Calculated properties

1. hydrolytic cleavage of the silicon–germanium bond of the SiGe model compound Si(GeH₃)(OH)₂-GeH₃ by H2O in an aqueous medium, associative pathway in pure water, 3 extra explicit H2O: r2SCAN-D4/SMD//B3LYP-D4 (remark: this method missed its lab check) Gibbs energy of the first transition state relative to the separated reactants (Si-O forms, 25 °C) 54.4 kJ/mol, Gibbs energy of the first intermediate relative to the separated reactants (adduct, 25 °C) 48.0 kJ/mol, Gibbs energy of the second transition state relative to the separated reactants (Si-Ge breaks and H transfer, 25 °C) 61.1 kJ/mol, Gibbs energy of the second intermediate relative to the separated reactants (with the bond broken and a new group on the center, 25 °C) 34.5 kJ/mol
2. ligand redistribution SiF₄(g) + TiCl₄(g) → SiClF₃(g) + TiCl₃F(g): PW6B95-D3(BJ)//ωB97X-D3(BJ) (remark: not checked against measurements) activation enthalpy at 298 K (from separated reactants, singlet path) 85.9 kJ/mol
3. an O vacancy near the interface of HfO2/SiO2 on Si(001), 0.1 Å into the amorphous SiO2 from interface 3, the second interface of SiO2 with HfO2, at a site bonded to 3 Hf: TASK (remark: one site in one model; the same calculation in HSE06 missed its lab check) transition level above valence band of Si (+1/0) 0.32 eV
4. wet-etch step in which aqueous HF₂⁻ breaks the In-O bond of the In₂O₃ cluster model In(OH)F(H₂O)-OIn(OH)₂(H₂O), 3 additional explicit waters, etchant concentration 1 mol/L, via initial coordination of the entering group to the metal: ωB97M-V/SMD//B3LYP-D4 (remark: this method missed its lab check; includes the metal's uptake of water; the metal may hold too few waters; forms with a further bridge, which can be much lower, were left out) Gibbs energy of the first transition state relative to the separated reactants (In-F forms, 25 °C) -45.4 kJ/mol, Gibbs energy of the first intermediate relative to the separated reactants (with the bond whole and a new group other than water on the metal, 25 °C) -88.8 kJ/mol, Gibbs energy of the second transition state relative to the separated reactants (In-F forms, 25 °C) -47.7 kJ/mol, Gibbs energy of the second intermediate relative to the separated reactants (with the bond whole and a new group other than water on the metal, 25 °C) -93.7 kJ/mol, Gibbs energy of the third transition state relative to the separated reactants (In-O breaks, 25 °C) -51.5 kJ/mol
5. amorphous Ga2O3, O atom (bonded to 3 Ga; 2.77 Å from the defect) at interstitial H (charge +1; as a hydroxyl; nearest metals Ga at 2.3 Å, Ga at 2.4 Å, Ga at 2.4 Å, Ga at 2.5 Å and Ga at 2.9 Å): HSE06 on r2SCAN geometries (remark: such values missed their lab check; a learned potential made the glass) quadrupole coupling C_Q of ¹⁷O 6.03 MHz
6. Cu in Fm-3m, cleavage through a sheet of Ru on Cu sites in the (111) plane, 18.09 Ru per nm² or 1 per primitive cell of the plane, neutral cell, cut between atomic planes 2.06 Å apart: PBEsol on rescaled r2SCAN geometries (remark: the same calculation in r2SCAN missed its lab check; may be of another magnetic state) change in the relaxed work of separation per Ru atom (its segregation energy from the crystal to the new surface, negative if it embrittles) 0.22 eV, relative change in the relaxed work of separation (from the pure crystal's) 19.1 %
7. bare Si(100)-p(2×2) surface with asymmetric dimers, one impact of a neutral 75 eV Ar atom, normal incidence, impact parameters 1.79 Å to top-layer Si and 0.84 Å to Si at depth 1.4 Å, slab at 0 K, depth measured from the topmost host atom, positive inward: r2SCAN molecular dynamics (remark: one trajectory, not a mean) gain in potential energy (at 0.7 fs) 0.01 eV, gain in potential energy (at 4.1 fs) 0.12 eV, gain in potential energy (at 7.5 fs) 0.60 eV, gain in potential energy (at 11 fs) 2.03 eV, gain in potential energy (at 14.4 fs) 5.19 eV, gain in potential energy (at 18 fs) 10.43 eV
8. *HCOOH → *CHOH + *O on CH₂CHCH₂*-precovered Ru(0001), 2.9 CH₂CHCH₂* nm⁻², surface cell area 1.02 nm²: optB88-vdW//rev-vdW-DF2 (remark: the same calculation in rev-vdW-DF2 missed its lab check on clean surfaces' barriers; any barrier to entering the layer is left out) energy of the transition state relative to the gas-phase reactant -0.17 eV
9. Si₃N₄/Si(001), Si vacancy (charge 0; 2.5 Å into the Si from the interface; nearest its centre are N at 1.5 Å, Si at 1.8 Å and Si at 2.1 Å) in a stack: PBEsol on HSE06 geometries (remark: atoms' shifts narrowly missed their lab check; one small model of the interface; atoms move off their sites) initial-state N 1s binding-energy shift caused by the defect (one atom 1.5 Å from the defect's centre) 0.40 eV, initial-state Si 2p binding-energy shift caused by the defect (one atom 1.8 Å from the defect's centre) 0.45 eV, initial-state Si 2p binding-energy shift caused by the defect (one atom 2.1 Å from the defect's centre) 0.70 eV, initial-state Si 2p binding-energy shift caused by the defect (one atom 2.4 Å from the defect's centre) 0.11 eV, initial-state N 1s binding-energy shift caused by the defect (one atom 2.9 Å from the defect's centre) 0.48 eV, initial-state Si 2p binding-energy shift caused by the defect (one atom 3.0 Å from the defect's centre) 0.63 eV
10. intermediate in the insertion channel leading to Ga(SiHClCH₃)(CH₃)₂ in the gas-phase Ga(CH₃)₃ + SiHCl reaction, singlet, whose only reacting bonds are the old Ga-C and the new Si-C, off the path: PW6B95-D3(BJ)//ωB97X-D3(BJ) (remark: not checked against measurements) enthalpy at 298 K relative to the separated reactants -80.4 kJ/mol
11. sinoite (Si₂N₂O), substitutional Sb impurity at the Si site, total spin moment of 0 μB in the +1 charge state and 1 μB in the 0 charge state: DFT-r2SCAN (remark: such values missed their lab check) emission width at 0 K (electron capture at charge +1) 0.51 eV, emission width at 0 K (hole capture at charge 0) 0.57 eV
12. bare GaAs (001) face with the α variant of the centered 4×4 reconstruction, reaction Zn(C2H5)2(g) → ZnC2H5* + C2H5* (dissociative adsorption; ZnC2H5 goes to the As atom and C2H5 to the Ga atom) at the two atoms of one dimer (bare Ga and bare As), site: central dimer of a block, cell area: 1.28 nm²: HSE06-D3(BJ)//r2SCAN+rVV10 (remark: not checked against measurements) adsorption energy before reaction (negative if bound) -0.90 eV, reaction energy (from the separated reactants to the product) -0.87 eV
13. amorphous Ga-Zn mixed oxide with a molar Ga-to-Zn ratio of 1:1, O atom (bonded to 2 Ga and 2 Zn at 1.88 to 2.11 Å), defect-free, melt-quenched sample 4: LAK on r2SCAN geometries (remark: such values missed their lab check; a learned potential made the glass) quadrupole coupling C_Q of ¹⁷O 2.50 MHz
14. amorphous Ga-Zn mixed oxide with a molar Ga-to-Zn ratio of 2:1, O atom (bonded to 2 Ga and 2 Zn; 3.98 Å from the defect) at an O vacancy (charge +2; the missing O was bonded to 2 Ga and 1 Zn; nearest metals Ga at 2.1 Å, Zn at 2.1 Å, Ga at 2.5 Å, Zn at 2.8 Å and Ga at 3.1 Å): DFT-r2SCAN (remark: not checked against measurements; a learned potential made the glass; includes a lasting rearrangement of the glass; without the cell's charged background, about 0.2 eV higher per unit of positive charge; with the core hole its sign may differ) initial-state O 1s binding-energy shift (relative to its element's mean in the defect-free film) -0.40 eV, initial-state O 1s binding-energy shift (relative to the same atom without the defect) -0.01 eV
15. borosilicate glass with four B to 15 Si (modelled as Si30B8O72), reaction Si-O + HCl → Si-Cl + H-O of one molecule with one Si-O bond, at one 1.61 Å bond picked as typical, with the attacked Si bonded to 4 O, and the leaving O to 2 Si at an angle of 144° to the bond: r2SCAN+rVV10 (remark: the glass is a bond-switching model; rough, as the saddle's unstable mode wasn't resolved) zero-point correction to the transition-state energy (relative to the free gas and the empty glass) 0.12 eV
16. Ca and Ti co-doped wurtzite Al₀.₆₇Sc₀.₃₃N (8.33% and 8.33% of cation sites, respectively), fully relaxed, single Al₂₄Sc₁₆Ti₄Ca₄N₄₈ SQS: DFT-PBEsol (remark: not checked against measurements) lattice constant a 3.367 Å, lattice constant c 4.913 Å